Relaxed structures from a DFT study of Be on Si's site at the C core of the basal 30° Shockley partial in SiC (P63mc)

They can include metastable forms and reference structures, such as a clean host or a free molecule. Learned potentials proposed many of the starting structures, and made any amorphous part.

The defect in the dipole's cell (BeC448Si447, charge -2), relaxed in r2SCAN:
896
Lattice="19.1785 -20.1684 -0.681 18.2296 20.1684 0.7312 0 0 12.3107" pbc="T T T"
Si 11.863 0.304 0.039
Si 20.814 -2.198 0.133
C 15.397 -0.335 0.09
C 17.269 -17.957 0.189
Si 20.838 -17.333 0.192
C 20.887 -15.442 0.246
C 20.897 -5.354 0.242
Si 19.103 -4.726 0.229
C 19.052 -2.834 0.159
C 24.432 -2.8 0.184
Si 15.488 -2.209 0.194
Si 26.207 -2.138 0.195
C 15.552 -15.435 0.284
Si 19.115 -14.809 0.258
C 19.141 -12.914 0.289
C 24.502 -12.927 0.312
Si 15.585 -12.287 0.324
Si 20.927 -12.29 0.29
C 15.592 -10.404 0.325
C 20.932 -10.398 0.301
Si 17.369 -9.771 0.301
Si 22.716 -9.764 0.322
C 17.362 -7.88 0.284
C 22.706 -7.861 0.316
Si 15.582 -7.257 0.299
Si 20.918 -7.244 0.283
C 15.562 -5.376 0.272
Si 13.781 -4.747 0.312
Si 24.473 -4.697 0.277
C 13.742 -2.863 0.277
Si 10.254 -2.309 0.336
C 13.806 -12.904 0.363
C 10.257 -10.392 0.427
C 26.288 -10.404 0.382
Si 12.037 -9.772 0.376
Si 28.074 -9.772 0.448
C 12.034 -7.893 0.357
Si 10.254 -7.282 0.418
Si 26.286 -7.214 0.39
C 10.25 -5.414 0.422
C 26.281 -5.3 0.357
C 28.067 -7.855 0.475
Si 8.481 -4.781 0.496
Si 29.896 -4.701 0.542
C 8.487 -2.908 0.536
C 31.674 -5.351 0.595
C 29.94 -2.802 0.602
Si 5.002 -2.219 0.648
Si 8.675 0.257 0.587
C 3.221 -2.845 0.664
Si 31.754 -2.193 0.688
C 5.073 -0.327 0.746
C 31.88 -0.297 0.835
Si 3.328 0.313 0.774
Si 35.422 0.32 0.835
Si 30.142 0.343 0.909
C 3.424 2.203 0.869
Si 7.061 2.784 0.931
C 8.843 2.118 0.978
C 30.203 2.242 1.024
Si 33.74 2.845 0.959
C 7.091 4.685 0.991
Si 5.311 5.335 0.96
Si 7.117 7.855 1.036
Si 28.48 2.97 1.141
Si 10.706 5.285 1.109
Si 32.018 5.374 1.068
C 10.691 7.211 1.12
C 28.491 4.826 1.162
Si 26.709 5.42 1.24
C 26.709 7.297 1.231
Si 12.477 7.842 1.197
Si 28.487 7.905 1.172
C 12.464 9.753 1.214
Si 24.926 10.4 1.227
C 24.93 12.28 1.223
Si 12.473 12.919 1.246
C 24.999 2.252 1.315
Si 12.508 2.772 1.308
C 12.498 4.682 1.252
C 23.183 4.752 1.322
Si 16.065 5.34 1.318
Si 21.4 5.37 1.342
C 16.053 7.244 1.282
C 21.384 7.264 1.309
Si 17.823 7.87 1.303
Si 23.152 7.895 1.284
C 17.818 9.764 1.291
C 23.15 9.775 1.265
Si 14.248 10.384 1.258
Si 19.595 10.396 1.291
C 14.254 12.29 1.28
C 19.604 12.291 1.299
Si 17.827 12.912 1.307
Si 23.16 12.909 1.269
C 17.854 14.804 1.338
C 23.175 14.791 1.3
Si 16.082 15.436 1.337
Si 21.412 15.431 1.336
Si 25.072 0.352 1.436
C 14.342 2.188 1.422
C 19.712 2.216 1.431
Si 17.915 2.835 1.426
Si 23.221 2.864 1.372
C 17.865 4.726 1.359
C 16.133 17.333 1.398
Si 17.924 17.963 1.415
C 23.343 -0.298 1.526
Si 19.803 0.322 1.535
C 18.002 19.859 1.493
C 18.061 -0.323 1.577
Si 14.446 0.304 1.595
C 19.93 -17.959 1.717
Si 18.168 -17.329 1.736
C 16.394 -2.848 1.734
C 21.73 -2.823 1.695
Si 18.146 -2.206 1.687
Si 23.499 -2.182 1.688
C 12.662 -0.354 1.697
C 18.215 -15.44 1.791
Si 16.447 -14.805 1.822
Si 21.796 -14.816 1.794
C 21.819 -12.916 1.826
Si 18.253 -12.29 1.833
Si 23.61 -12.296 1.848
C 18.26 -10.402 1.839
Si 20.04 -9.768 1.837
C 14.695 -7.881 1.847
C 20.031 -7.872 1.824
Si 18.247 -7.251 1.816
C 18.225 -5.366 1.781
C 23.582 -5.335 1.818
Si 16.439 -4.735 1.793
Si 21.781 -4.717 1.775
C 27.207 -2.721 1.815
Si 12.828 -2.222 1.808
C 16.471 -12.913 1.853
Si 12.924 -12.274 1.913
C 12.928 -10.398 1.906
C 23.61 -10.397 1.867
Si 14.702 -9.769 1.866
Si 25.396 -9.763 1.911
C 25.388 -7.848 1.918
Si 12.913 -7.262 1.884
Si 23.598 -7.231 1.86
C 12.895 -5.38 1.868
Si 11.115 -4.751 1.944
Si 27.192 -4.656 1.902
Si 9.364 -9.773 1.975
C 9.363 -7.899 1.962
Si 7.59 -7.274 2.022
Si 28.966 -7.227 2.032
C 7.599 -5.402 2.045
C 28.976 -5.318 2.049
C 11.067 -2.833 1.953
Si 5.841 -4.748 2.104
Si 7.67 -2.255 2.116
Si 29.052 -2.161 2.143
Si 32.582 -4.725 2.158
C 5.877 -2.857 2.162
C 32.633 -2.825 2.226
Si 2.35 -2.208 2.214
C 7.825 -0.367 2.194
Si 34.433 -2.202 2.264
C 2.419 -0.314 2.291
Si 0.669 0.318 2.313
Si 6.031 0.289 2.274
Si 27.635 0.549 2.346
C 34.521 -0.306 2.363
Si 32.763 0.328 2.4
C 6.123 2.175 2.439
Si 4.348 2.819 2.425
C 29.275 -0.294 2.454
C 32.845 2.219 2.494
C 4.394 4.713 2.484
Si 9.792 2.719 2.606
Si 31.093 2.861 2.565
C 9.793 4.644 2.619
C 31.125 4.75 2.613
Si 8.009 5.303 2.554
C 8.009 7.221 2.582
Si 9.798 7.842 2.647
C 27.621 2.368 2.704
Si 29.37 5.418 2.693
C 29.377 7.295 2.703
C 9.787 9.755 2.677
Si 11.571 10.387 2.742
Si 25.851 2.917 2.824
C 25.828 4.79 2.797
Si 13.389 5.318 2.786
Si 24.052 5.396 2.845
C 13.376 7.229 2.757
C 18.722 7.254 2.85
C 24.044 7.281 2.82
Si 15.152 7.858 2.807
Si 20.49 7.882 2.846
Si 25.817 7.903 2.777
C 15.144 9.757 2.805
C 20.486 9.769 2.829
C 25.816 9.776 2.758
Si 16.923 10.39 2.827
Si 22.261 10.401 2.809
C 11.57 12.3 2.77
C 16.932 12.29 2.841
C 22.269 12.29 2.811
Si 15.152 12.911 2.829
Si 20.496 12.913 2.838
C 11.614 2.139 2.898
C 22.359 2.23 2.931
Si 15.229 2.819 2.942
C 15.191 4.712 2.866
C 20.528 4.736 2.894
Si 18.739 5.357 2.889
C 15.179 14.807 2.86
C 20.518 14.801 2.869
Si 18.751 15.434 2.886
C 18.796 17.329 2.943
C 26.055 -0.247 2.989
Si 22.444 0.335 3.046
C 17.04 2.206 2.977
Si 20.575 2.846 2.954
C 15.404 -0.334 3.134
C 20.701 -0.312 3.094
Si 17.145 0.312 3.088
C 19.051 -2.835 3.24
Si 20.812 -2.198 3.213
C 17.269 -17.957 3.266
Si 20.838 -17.334 3.268
C 20.887 -15.442 3.323
Si 19.115 -14.81 3.335
C 15.563 -5.377 3.347
C 20.896 -5.354 3.321
Si 19.103 -4.727 3.308
C 13.742 -2.867 3.335
C 24.449 -2.788 3.261
Si 15.489 -2.216 3.259
Si 26.236 -2.118 3.279
Si 11.798 0.265 3.294
C 15.553 -15.435 3.361
C 13.806 -12.904 3.441
C 19.141 -12.914 3.367
C 24.5 -12.924 3.389
Si 15.585 -12.287 3.4
Si 20.927 -12.291 3.367
C 15.593 -10.404 3.399
C 20.932 -10.399 3.378
Si 17.369 -9.771 3.378
Si 22.715 -9.765 3.399
C 12.034 -7.893 3.434
C 17.362 -7.88 3.36
C 22.705 -7.863 3.394
Si 15.582 -7.258 3.376
Si 20.918 -7.244 3.361
C 26.283 -5.3 3.433
Si 13.782 -4.752 3.385
Si 24.479 -4.69 3.354
C 10.257 -10.39 3.505
C 26.288 -10.404 3.459
Si 12.037 -9.772 3.452
Si 28.074 -9.772 3.526
Si 10.254 -7.283 3.486
Si 26.286 -7.214 3.467
C 10.249 -5.416 3.493
C 28.067 -7.855 3.552
Si 8.479 -4.787 3.584
Si 29.894 -4.702 3.624
C 8.475 -2.917 3.646
Si 10.233 -2.31 3.599
C 31.673 -5.351 3.673
C 3.221 -2.845 3.736
C 29.937 -2.803 3.692
Si 5.003 -2.219 3.718
Si 31.749 -2.189 3.773
C 5.081 -0.327 3.789
Si 3.332 0.312 3.831
Si 8.598 0.267 3.839
C 31.861 -0.294 3.931
Si 35.424 0.32 3.913
C 3.425 2.202 3.943
Si 30.103 0.351 4.004
Si 7.042 2.801 4.016
Si 33.741 2.845 4.037
Si 5.305 5.34 4.039
C 8.812 2.139 4.076
C 30.205 2.24 4.108
C 7.082 4.695 4.071
Si 32.019 5.375 4.146
Si 7.116 7.856 4.115
C 10.22 -0.505 4.162
Si 28.474 2.927 4.228
C 28.487 4.802 4.244
Si 10.703 5.289 4.191
C 10.691 7.211 4.197
C 12.504 4.69 4.325
Si 26.711 5.415 4.318
C 26.71 7.294 4.309
Si 12.475 7.844 4.28
Si 28.487 7.907 4.25
C 12.465 9.752 4.291
C 23.15 9.776 4.343
Si 14.248 10.384 4.337
Si 24.926 10.4 4.304
C 24.93 12.281 4.3
Si 12.472 12.919 4.324
Si 23.16 12.909 4.345
C 25 2.261 4.389
Si 12.532 2.794 4.423
Si 23.223 2.865 4.447
C 17.863 4.724 4.437
C 23.183 4.753 4.399
Si 16.068 5.341 4.405
Si 21.401 5.372 4.42
C 16.052 7.243 4.36
C 21.385 7.264 4.387
Si 17.824 7.871 4.381
Si 23.152 7.896 4.361
C 17.818 9.764 4.369
Si 19.595 10.396 4.369
C 14.253 12.29 4.358
C 19.604 12.291 4.377
Si 17.827 12.912 4.385
C 17.854 14.804 4.416
C 23.175 14.792 4.373
Si 16.082 15.436 4.414
Si 21.412 15.431 4.411
Si 25.112 0.369 4.497
C 14.359 2.192 4.496
C 19.705 2.215 4.508
Si 17.908 2.833 4.507
C 16.134 17.333 4.475
Si 17.924 17.963 4.493
C 23.364 -0.289 4.586
Si 19.794 0.32 4.615
C 18.003 19.858 4.572
C 18.043 -0.32 4.656
Si 14.534 0.302 4.665
C 19.933 -17.96 4.794
Si 18.169 -17.33 4.814
C 16.383 -2.843 4.812
C 21.735 -2.821 4.77
Si 18.14 -2.206 4.765
Si 23.504 -2.174 4.761
C 12.846 -0.364 4.757
C 18.215 -15.44 4.869
Si 16.447 -14.806 4.9
Si 21.792 -14.812 4.873
C 16.47 -12.913 4.931
C 21.817 -12.914 4.904
Si 18.252 -12.29 4.911
Si 23.609 -12.296 4.927
C 18.259 -10.402 4.916
C 23.61 -10.396 4.945
Si 14.707 -9.775 4.944
Si 20.039 -9.768 4.915
C 14.706 -7.894 4.925
C 20.029 -7.872 4.902
Si 18.245 -7.251 4.894
Si 23.599 -7.231 4.936
C 12.928 -5.419 4.946
C 18.222 -5.365 4.859
C 23.583 -5.335 4.893
Si 16.434 -4.733 4.872
Si 21.783 -4.716 4.851
C 27.198 -2.731 4.896
Si 12.875 -2.251 4.885
Si 12.924 -12.273 4.99
C 12.929 -10.397 4.984
Si 25.396 -9.762 4.989
C 9.366 -7.891 5.041
C 25.388 -7.847 4.996
Si 12.93 -7.282 4.961
Si 11.155 -4.832 5.019
Si 27.189 -4.659 4.981
C 11.168 -3.006 5.022
Si 9.366 -9.769 5.053
Si 7.589 -7.276 5.101
Si 28.966 -7.228 5.11
C 7.591 -5.405 5.125
C 28.974 -5.322 5.128
Si 5.831 -4.754 5.183
Si 32.584 -4.726 5.235
C 5.845 -2.87 5.242
Si 7.606 -2.246 5.198
Si 29.022 -2.149 5.221
C 32.638 -2.828 5.301
Si 2.357 -2.209 5.291
Si 34.435 -2.203 5.341
C 7.615 -0.357 5.293
C 2.438 -0.314 5.367
C 34.528 -0.307 5.438
Si 0.677 0.317 5.391
Si 5.932 0.306 5.365
C 29.162 -0.263 5.514
Si 32.775 0.33 5.469
C 6.095 2.19 5.517
Si 4.336 2.831 5.504
C 32.849 2.22 5.571
Si 31.097 2.863 5.639
C 4.387 4.721 5.562
Si 8.008 5.306 5.634
Si 9.804 2.737 5.685
C 9.796 4.654 5.697
C 31.127 4.751 5.69
C 8.008 7.222 5.66
Si 9.798 7.842 5.73
C 27.592 2.372 5.777
Si 29.372 5.421 5.763
C 13.374 7.228 5.836
C 29.378 7.296 5.777
C 9.787 9.755 5.754
C 25.817 9.779 5.836
Si 11.571 10.388 5.821
C 11.569 12.3 5.847
C 10.246 -0.511 5.902
C 11.639 2.161 5.948
Si 25.837 2.928 5.899
C 15.188 4.712 5.949
C 25.822 4.797 5.877
Si 13.386 5.317 5.886
Si 24.049 5.4 5.922
C 18.722 7.254 5.927
C 24.043 7.284 5.898
Si 15.151 7.857 5.888
Si 20.491 7.882 5.923
Si 25.817 7.904 5.854
C 15.144 9.757 5.883
C 20.487 9.77 5.907
Si 16.923 10.389 5.906
Si 22.262 10.402 5.887
C 16.932 12.29 5.919
C 22.27 12.291 5.888
Si 15.153 12.911 5.907
Si 20.496 12.914 5.916
C 15.18 14.806 5.938
C 20.519 14.802 5.946
C 25.948 -0.285 6.045
C 22.362 2.229 6.006
Si 15.222 2.819 6.043
Si 20.576 2.846 6.03
C 20.529 4.735 5.97
Si 18.74 5.357 5.968
Si 18.752 15.435 5.964
C 18.799 17.331 6.021
Si 22.455 0.335 6.113
Si 27.589 0.553 6.141
C 17.034 2.206 6.059
C 15.397 -0.329 6.244
C 20.709 -0.312 6.166
Si 11.872 0.28 6.216
Si 17.141 0.314 6.188
C 17.269 -17.957 6.345
Si 20.838 -17.333 6.348
C 19.053 -2.834 6.314
C 24.432 -2.8 6.34
Si 20.815 -2.198 6.288
C 15.552 -15.435 6.439
C 20.887 -15.442 6.402
Si 19.115 -14.809 6.413
C 19.141 -12.914 6.444
Si 20.927 -12.29 6.445
C 17.362 -7.88 6.439
Si 20.919 -7.244 6.438
C 15.562 -5.376 6.428
C 20.897 -5.354 6.397
Si 19.103 -4.727 6.385
Si 24.473 -4.697 6.433
C 13.742 -2.862 6.435
Si 15.489 -2.212 6.351
Si 26.208 -2.138 6.351
C 13.806 -12.904 6.519
C 24.501 -12.926 6.467
Si 15.585 -12.287 6.479
C 15.592 -10.404 6.48
C 20.932 -10.398 6.456
C 26.288 -10.403 6.537
Si 12.037 -9.772 6.531
Si 17.369 -9.771 6.457
Si 22.716 -9.764 6.477
C 12.034 -7.893 6.512
C 22.706 -7.861 6.471
Si 15.582 -7.257 6.454
Si 26.286 -7.214 6.546
C 26.281 -5.3 6.513
Si 13.781 -4.748 6.469
Si 10.254 -2.309 6.496
C 10.257 -10.391 6.582
Si 28.074 -9.772 6.604
C 28.067 -7.855 6.63
Si 10.254 -7.281 6.574
C 10.251 -5.413 6.578
C 31.674 -5.351 6.75
Si 8.482 -4.78 6.651
Si 29.896 -4.701 6.697
C 8.488 -2.905 6.691
Si 8.669 0.26 6.746
C 3.221 -2.845 6.819
C 29.94 -2.801 6.757
Si 5.002 -2.219 6.804
Si 31.754 -2.193 6.843
C 5.074 -0.327 6.902
Si 3.329 0.313 6.93
C 31.88 -0.297 6.99
Si 35.422 0.32 6.991
C 3.424 2.203 7.025
Si 30.142 0.343 7.064
C 8.83 2.119 7.13
Si 7.055 2.787 7.085
Si 33.74 2.845 7.115
C 7.087 4.687 7.147
Si 5.309 5.336 7.117
C 30.203 2.242 7.179
Si 32.018 5.374 7.224
Si 7.116 7.856 7.195
Si 28.48 2.971 7.297
C 28.491 4.826 7.318
Si 10.701 5.288 7.282
C 10.69 7.213 7.277
Si 28.487 7.905 7.327
C 12.495 4.684 7.411
Si 26.709 5.42 7.395
C 16.053 7.244 7.437
C 26.709 7.297 7.387
Si 12.476 7.845 7.362
Si 23.152 7.896 7.439
C 12.464 9.755 7.368
C 17.818 9.764 7.447
C 23.15 9.776 7.421
Si 14.248 10.384 7.416
Si 19.595 10.396 7.447
Si 24.926 10.4 7.383
C 14.254 12.291 7.435
C 24.93 12.28 7.379
Si 12.473 12.919 7.402
Si 23.16 12.909 7.425
C 24.999 2.252 7.47
Si 12.498 2.776 7.55
Si 23.221 2.864 7.527
C 17.865 4.725 7.513
C 23.183 4.752 7.477
Si 16.065 5.34 7.491
Si 21.4 5.37 7.498
C 21.384 7.264 7.464
Si 17.823 7.87 7.459
C 19.604 12.291 7.454
Si 17.828 12.912 7.462
C 17.854 14.804 7.493
C 23.175 14.791 7.455
Si 16.082 15.436 7.492
Si 21.412 15.431 7.491
Si 25.072 0.352 7.591
C 14.335 2.19 7.584
C 19.71 2.215 7.581
Si 17.911 2.834 7.587
C 16.133 17.333 7.553
Si 17.924 17.963 7.57
C 18.002 19.859 7.648
C 18.06 -0.323 7.731
C 23.343 -0.298 7.681
Si 19.802 0.322 7.69
Si 18.146 -2.206 7.842
Si 23.499 -2.182 7.844
Si 14.448 0.305 7.764
C 19.93 -17.959 7.872
Si 18.168 -17.329 7.892
C 18.215 -15.44 7.947
C 18.226 -5.366 7.936
Si 16.439 -4.735 7.949
Si 21.781 -4.717 7.93
C 16.394 -2.848 7.888
C 21.73 -2.823 7.85
C 12.669 -0.346 7.86
Si 16.447 -14.805 7.978
Si 21.796 -14.816 7.95
C 16.471 -12.913 8.009
C 21.818 -12.916 7.982
Si 18.253 -12.29 7.988
Si 23.61 -12.296 8.004
C 18.26 -10.402 7.994
C 23.61 -10.397 8.022
Si 14.702 -9.769 8.022
Si 20.04 -9.768 7.992
C 14.695 -7.881 8.002
C 20.031 -7.872 7.979
Si 12.913 -7.261 8.039
Si 18.247 -7.251 7.971
Si 23.598 -7.231 8.015
C 12.895 -5.379 8.024
C 23.582 -5.335 7.974
C 27.207 -2.721 7.97
Si 12.829 -2.215 7.971
Si 12.924 -12.274 8.069
C 12.928 -10.398 8.062
Si 9.364 -9.773 8.13
Si 25.397 -9.763 8.067
C 9.363 -7.899 8.118
C 25.388 -7.848 8.074
Si 11.115 -4.748 8.101
Si 27.192 -4.656 8.058
C 11.069 -2.829 8.108
Si 7.591 -7.273 8.178
Si 28.967 -7.227 8.187
C 7.599 -5.4 8.201
C 28.976 -5.318 8.205
Si 5.841 -4.747 8.26
Si 32.582 -4.725 8.313
C 5.878 -2.856 8.318
Si 7.671 -2.252 8.273
Si 29.052 -2.161 8.298
C 7.827 -0.366 8.35
C 32.633 -2.825 8.381
Si 2.35 -2.208 8.369
Si 34.433 -2.202 8.42
C 2.419 -0.314 8.446
Si 6.033 0.29 8.431
C 34.521 -0.306 8.518
Si 0.669 0.318 8.469
Si 27.635 0.549 8.502
C 29.275 -0.294 8.609
Si 32.763 0.328 8.555
C 6.124 2.176 8.595
C 32.845 2.219 8.649
Si 4.35 2.819 8.582
C 4.394 4.713 8.64
Si 31.093 2.861 8.72
Si 8.013 5.303 8.713
C 8.006 7.222 8.737
Si 9.809 2.712 8.776
C 9.786 4.645 8.777
C 31.125 4.75 8.769
Si 29.37 5.418 8.849
Si 9.797 7.842 8.81
C 9.786 9.757 8.831
C 27.621 2.368 8.86
C 13.378 7.235 8.906
C 29.377 7.295 8.858
Si 25.817 7.903 8.932
C 25.816 9.776 8.914
Si 11.571 10.386 8.9
C 11.57 12.301 8.925
C 11.557 2.126 9.013
Si 25.851 2.917 8.98
C 15.188 4.71 9.023
C 20.527 4.735 9.049
C 25.828 4.79 8.953
Si 13.374 5.308 8.981
Si 18.738 5.356 9.046
Si 24.052 5.396 9
C 18.721 7.254 9.005
C 24.044 7.281 8.976
Si 15.147 7.858 8.964
Si 20.49 7.881 9.001
C 15.146 9.76 8.96
C 20.486 9.769 8.984
Si 16.923 10.39 8.983
Si 22.261 10.401 8.964
C 16.933 12.291 8.996
C 22.269 12.29 8.966
Si 15.153 12.911 8.984
Si 20.496 12.913 8.994
C 15.179 14.807 9.016
C 20.518 14.801 9.024
Si 18.751 15.435 9.041
C 26.055 -0.247 9.145
C 17.043 2.207 9.125
C 22.358 2.229 9.085
Si 15.206 2.809 9.144
Si 20.572 2.846 9.108
C 18.796 17.329 9.099
C 20.7 -0.312 9.248
Si 17.14 0.317 9.245
Si 22.443 0.335 9.201
C 15.404 -0.34 9.287
C 17.27 -17.957 9.422
Si 20.839 -17.334 9.423
C 19.05 -2.834 9.395
C 24.449 -2.787 9.416
Si 15.488 -2.212 9.415
Si 20.811 -2.198 9.368
Si 26.235 -2.119 9.435
C 15.553 -15.435 9.516
C 20.888 -15.442 9.479
Si 19.116 -14.81 9.49
C 19.141 -12.914 9.522
C 24.499 -12.924 9.545
Si 20.927 -12.291 9.522
C 20.932 -10.399 9.534
Si 17.369 -9.771 9.534
C 17.362 -7.88 9.516
C 22.705 -7.863 9.549
Si 15.582 -7.257 9.532
Si 20.918 -7.244 9.517
C 15.563 -5.377 9.502
C 20.896 -5.354 9.476
Si 13.782 -4.749 9.541
Si 19.102 -4.726 9.464
Si 24.479 -4.69 9.51
C 13.743 -2.867 9.491
Si 11.795 0.331 9.467
C 13.806 -12.904 9.596
Si 15.585 -12.287 9.555
C 15.593 -10.404 9.554
C 26.288 -10.404 9.615
Si 12.037 -9.772 9.607
Si 22.716 -9.765 9.555
C 12.034 -7.893 9.589
Si 10.254 -7.282 9.641
Si 26.287 -7.214 9.622
C 10.249 -5.416 9.648
C 26.283 -5.299 9.589
C 10.257 -10.39 9.661
Si 28.074 -9.772 9.681
C 28.067 -7.855 9.707
Si 8.48 -4.784 9.74
C 31.673 -5.351 9.828
Si 29.894 -4.702 9.78
C 8.478 -2.915 9.801
C 29.936 -2.804 9.847
Si 10.236 -2.297 9.757
C 3.221 -2.845 9.891
Si 5.004 -2.219 9.873
Si 31.749 -2.189 9.928
C 5.082 -0.326 9.944
Si 3.333 0.312 9.987
Si 8.604 0.274 9.999
C 31.861 -0.294 10.086
Si 35.424 0.32 10.068
C 3.426 2.202 10.099
Si 30.103 0.351 10.159
C 8.811 2.139 10.238
Si 7.052 2.8 10.175
Si 33.741 2.845 10.192
C 7.083 4.695 10.227
Si 5.308 5.34 10.195
C 10.221 -0.5 10.324
C 30.205 2.24 10.263
Si 10.738 5.27 10.349
Si 32.019 5.375 10.301
Si 7.117 7.854 10.271
Si 28.474 2.927 10.383
C 28.486 4.802 10.399
C 10.683 7.215 10.351
Si 12.473 7.833 10.435
Si 28.487 7.907 10.405
C 12.465 9.751 10.446
C 24.999 2.261 10.544
C 12.497 4.705 10.474
Si 26.711 5.415 10.474
C 16.051 7.244 10.515
C 21.384 7.264 10.542
C 26.71 7.294 10.464
Si 17.821 7.87 10.536
Si 23.151 7.896 10.517
C 17.818 9.764 10.524
C 23.15 9.776 10.498
Si 14.247 10.383 10.493
Si 19.594 10.396 10.525
Si 24.926 10.4 10.46
C 14.254 12.29 10.513
C 19.604 12.291 10.532
C 24.93 12.281 10.455
Si 12.473 12.919 10.479
Si 17.828 12.912 10.54
Si 23.16 12.91 10.5
C 23.176 14.792 10.528
Be 12.533 2.806 10.598
Si 23.222 2.865 10.602
C 17.863 4.723 10.592
C 23.182 4.753 10.554
Si 16.062 5.337 10.56
Si 21.4 5.371 10.575
C 17.854 14.804 10.571
Si 16.082 15.436 10.57
Si 21.412 15.432 10.566
C 16.134 17.333 10.631
Si 17.924 17.963 10.648
C 23.363 -0.289 10.742
Si 25.111 0.369 10.652
C 14.384 2.176 10.659
C 19.706 2.215 10.662
Si 17.904 2.829 10.662
C 18.003 19.858 10.727
C 18.041 -0.321 10.812
Si 14.527 0.335 10.817
Si 19.791 0.321 10.77
C 19.933 -17.961 10.95
C 21.734 -2.82 10.925
Si 18.138 -2.204 10.92
Si 23.504 -2.174 10.916
C 12.847 -0.363 10.911
Si 18.169 -17.33 10.969
C 18.215 -15.44 11.024
Si 21.793 -14.812 11.028
Si 18.245 -7.25 11.049
C 18.222 -5.365 11.014
C 23.583 -5.335 11.048
Si 16.434 -4.732 11.027
Si 21.783 -4.716 11.007
C 16.383 -2.844 10.967
Si 12.874 -2.236 11.038
Si 16.447 -14.806 11.056
C 16.47 -12.913 11.087
C 21.817 -12.914 11.06
Si 12.924 -12.273 11.146
Si 18.252 -12.29 11.066
Si 23.61 -12.296 11.082
C 12.929 -10.397 11.139
C 18.259 -10.402 11.072
C 23.61 -10.397 11.101
Si 14.707 -9.775 11.099
Si 20.039 -9.768 11.07
Si 25.397 -9.763 11.145
C 14.706 -7.894 11.08
C 20.029 -7.872 11.057
Si 12.93 -7.282 11.117
Si 23.599 -7.231 11.091
C 12.928 -5.42 11.101
Si 27.189 -4.66 11.136
C 27.198 -2.731 11.052
Si 9.366 -9.769 11.208
C 9.366 -7.891 11.196
C 25.388 -7.848 11.151
Si 11.156 -4.83 11.173
C 11.17 -3.007 11.177
Si 7.59 -7.275 11.256
Si 28.966 -7.229 11.265
C 7.591 -5.405 11.28
C 28.974 -5.322 11.283
Si 5.832 -4.753 11.338
Si 32.584 -4.726 11.39
C 5.845 -2.869 11.397
Si 2.357 -2.209 11.447
Si 7.608 -2.244 11.354
Si 29.022 -2.149 11.377
C 7.614 -0.357 11.45
C 32.638 -2.828 11.457
Si 34.435 -2.203 11.496
C 2.438 -0.313 11.522
Si 0.677 0.317 11.546
Si 5.934 0.306 11.521
C 34.528 -0.307 11.593
Si 32.775 0.33 11.624
C 29.162 -0.263 11.669
C 6.099 2.19 11.675
C 32.849 2.22 11.726
Si 4.339 2.831 11.661
C 4.388 4.721 11.718
Si 9.862 2.725 11.839
Si 31.097 2.863 11.794
C 31.127 4.751 11.845
Si 8.02 5.3 11.786
C 8.008 7.22 11.815
C 27.591 2.372 11.933
C 9.801 4.649 11.853
Si 29.372 5.421 11.918
C 29.378 7.296 11.932
Si 9.798 7.841 11.878
C 9.787 9.756 11.911
C 25.822 4.797 12.032
Si 13.369 5.292 11.994
C 13.377 7.228 11.995
Si 15.146 7.855 12.042
Si 25.817 7.904 12.009
C 15.145 9.758 12.038
C 25.817 9.778 11.991
Si 11.571 10.386 11.975
Si 22.261 10.402 12.042
C 11.57 12.3 12.003
C 22.27 12.291 12.043
C 10.243 -0.52 12.059
C 11.629 2.143 12.127
Si 25.836 2.928 12.054
C 15.186 4.71 12.101
C 20.528 4.735 12.126
Si 18.739 5.355 12.121
Si 24.049 5.399 12.077
C 18.721 7.254 12.082
C 24.042 7.284 12.053
Si 20.49 7.881 12.078
C 20.487 9.769 12.062
Si 16.923 10.389 12.06
C 16.933 12.29 12.074
Si 15.153 12.911 12.062
Si 20.496 12.914 12.071
C 15.18 14.806 12.093
C 20.519 14.802 12.102
Si 18.752 15.435 12.119
C 25.948 -0.285 12.2
C 17.046 2.207 12.222
C 22.362 2.229 12.162
Si 15.214 2.807 12.157
Si 20.575 2.845 12.185
C 18.799 17.331 12.177
C 20.708 -0.312 12.321
Si 17.137 0.317 12.343
Si 22.454 0.335 12.269
Si 27.589 0.553 12.296
